[r2SCAN ΔSCF on r2SCAN+rVV10 geometries] pristine α-Al₂O₃(0001), F atom (bonded to Al of the surface; one of 3 alike) of reacted NF3 (split into NO (with O from the slab, with no bond to the surface) and 3 × F (on Al)), coverage 0.73 per nm² (remark: its lab check passed, but had no case like this; other products may be lower): core-level F 1s binding energy (from the vacuum level of the adsorbate-free surface, calibrated to one measured line) = 689.37 eV
[HSE06 ΔSCF on r2SCAN+rVV10 geometries] hydroxylated m-HfO₂(1̄11) with terminal and bridging OH coverages of 2.3 and 2.3 nm⁻², F atom (bonded to C; F-C 1.36 Å; one of 4 alike) of intact adsorbed hexafluorobutadiene, coverage 0.76 per nm² (remark: its lab check passed, but had no case like this; a bond of the surface opens): core-level F 1s binding energy (from the vacuum level of the adsorbate-free surface, calibrated to one measured line) = 691.70 eV
[r2SCAN ΔSCF on r2SCAN+rVV10 geometries] Si(111) slab with every first-layer Si singly terminated by H, F atom (bonded to Si of the surface) of reacted NF3 (split into F2N (on Si) and F (on Si)), coverage 0.87 per nm² (remark: other products may be lower): core-level F 1s binding energy (from the vacuum level of the adsorbate-free surface, calibrated to one measured line) = 690.42 eV
[r2SCAN ΔSCF on r2SCAN+rVV10 geometries] amorphous SiO₂ with 4.1 Si-CH₃ groups/nm², F atom (in CHF2; bonded to C; one of 2 alike) of reacted CF2 (turned into CHF2 (with H from the slab, on C)), coverage 0.69 per nm² (remark: its lab check passed, but had no case like this; one small patch, and a learned potential made the glass; other products may be lower): core-level F 1s binding energy (from the vacuum level of the adsorbate-free surface, calibrated to one measured line) = 691.88 eV